crystal & space group & case & method & remark & result \\
\hline
trigonal As$_{2}$Te & P$\bar{3}$m1 & - & r2SCAN+D4 & - & bulk elastic modulus 38 GPa \\
monoclinic ScIrO$_{4}$ & P2$_{1}$/c & - & r2SCANh & - & cell volume per atom 11 Å3/atom \\
tetragonal AgCdGaTe$_{3}$ & I$\bar{4}$2d & - & r2SCAN & - & ρ 5.79 g/cm^3; energy relative to competing phases 10 meV atom⁻¹; atomization energy per atom 2.67 eV atom⁻¹ \\
(110) full-Heusler Fe$_{2}$VAl surface & - & spin polarization neglected & PBEsol & - & surface energy per unit area 3.2 J m⁻² \\
tetragonal MnPt$_{6}$Sb & P4/mmm & - & r2SCAN & - & shear modulus of elasticity 66 GPa; E-modulus 180 GPa \\
(102) orthorhombic MoCoB$_{2}$ surface & Pnma & spin polarization neglected & r2SCAN & - & surface energy per unit area 3.0 J m⁻² \\
(110) orthorhombic Pd$_{3}$Te$_{2}$ surface & Cmcm & - & RPBE & on (110), next to Pd & RPBE energy barrier for dissociative chemisorption of H$_{2}$(g) 0.78 eV; RPBE transition-state energy for H$_{2}$ dissociation 0.78 eV; RPBE dissociative adsorption energy of H$_{2}$ (adjacent fragments) 0.35 eV \\
tetragonal Pd$_{6}$CuZn$_{2}$ & P4$_{2}$/mnm & - & r2SCAN & - & cell volume per atom 14 Å3/atom \\
tetragonal CaAg$_{8}$Zn$_{4}$ & I4/mmm & neutral point defect v$_\text{Ca}$ & r2SCAN & - & change in net magnetic moment per vacancy 0.00 μ_B \\
Cu2Al3 & P-3m1 & (10-10) surface & r2SCAN & - & surface energy per unit area 1.2 J m⁻² \\
orthorhombic CaTa$_{2}$O$_{6}$ & - & - & evGW0 from r2SCAN & - & E$_{g}$^dir (evGW₀) 5.84 eV \\
(001) monoclinic Sn$_{4}$TeSe$_{3}$ surface & Pm & - & r2SCAN+rVV10 & - & surface energy per unit area 0.3 J m⁻² \\
trigonal Sc$_{2}$In$_{4}$O$_{9}$ & P$\bar{3}$c1 & - & PBEsol & - & formation enthalpy -2.3 eV atom⁻¹ \\
hexagonal PrMg$_{5}$ & P6/mmm & point defect Ne$_\text{i}$ & r2SCAN & 4f moments left out & binding energy of a single interstitial Ne atom -1.80 eV; effective volume of one added neon atom 15.9 Å³; total magnetic moment of the cell with one extra Ne atom relative to the pristine cell 0.00 μ_B \\
Sr3Ge2B6O16 & P-1 & - & r2SCAN+U, at the ground state's structure & - & estimated 5d level depth (E$_{C}$ − E_5d) of divalent europium 0.40 eV \\
triclinic CaZrTi$_{2}$O$_{7}$ & P$\bar{1}$ & - & HSE06 & - & cell volume per atom 11 Å3/atom \\
triclinic LaBN$_{2}$ & P$\bar{1}$ & - & an optimally tuned hybrid (PBE-based, with a spin-orbit correction) & - & calculated band gap indirectness (E$_{dir}$ − E$_{g}$) from the optimally tuned hybrid 0.16 eV \\
Fe5Ge2 & R-3m & - & r2SCAN & - & highest magnetic moment on any atom 2.73 μ_B; magnetization 1.69 T; Fermi-level spin polarization magnitude 30 %; energy by which FM order is favored over the best competing order 53 meV per magnetic atom \\
Ni2V2O7 & P21/c & (10-1) surface & r2SCAN+U & - & surface energy per unit area 0.8 J m⁻² \\
monoclinic ZrTi$_{3}$N & Cm & - & r2SCAN & - & shear modulus of elasticity 68 GPa; E-modulus 173 GPa \\
Pt4Si & P4/nmm & - & r2SCAN & - & formation enthalpy -0.5 eV atom⁻¹ \\
tetragonal Cu$_{2}$BeSiTe$_{4}$ & I$\bar{4}$2m & - & HSE06 & - & calculated smallest direct band-gap energy E$_{g}$,dir 1.05 eV; calculated fundamental gap including spin–orbit effects 0.59 eV \\
orthorhombic K$_{2}$PdS$_{2}$ & Immm & - & r2SCAN & - & formation enthalpy -1.1 eV atom⁻¹ \\
triclinic Be$_{8}$Al$_{8}$MoSi$_{7}$N$_{24}$ & P1 & - & HSE06 & - & calculated E$_{g}$ 2.8 eV \\